DFT results

Task: estimate the DFT-PBE result for the (001) surface of Tc in Fm-3m (15.5 Å film).
Answer: E_vac − E_F 4.54 eV
As measured, Tc (P63/mmc) has a work function of 4.88 eV (polycrystal).

Task: estimate the DFT (LDA) result for the (11-20) surface of AgInSSe in R3m (5.8 Å film).
Answer: E_vac − E_F 4.92 eV